Computed values

We ran r2SCAN on Zr₆AlCrO₂ in Amm2 (pressurized to 2 GPa) and found that its DOS near E_F (about ±0.2 eV) is 0.683 states/eV per atom.